Computed values

amorphous HfO2 with 6.7 OH per nm², tetrakis(dimethylamido)molybdenum adsorbed, 1.19 nm² cell, gas at 10 Pa by transition-state theory on rev-vdW-DF2//r²SCAN+rVV10 (remark: not checked against measurements; a structure isn't fully relaxed; one patch of a glass that a learned potential made) → lg θ_eq for molecular adsorption at 250 °C, with no reactions considered -10.9